{"formula": "Ti3MoRu3Co", "sg": "P4mm", "xc": "PBEsol", "speed of sound (shear waves, polycrystal) [km/s]": 3.190, "Debye temperature from elastic constants [K]": 443.1}